Calculated properties

Q: What does LDA give for a sheet of TiNbSe (space group P4/nmm) (2-layer)?
A: The cleavage energy is 0.37 J/m².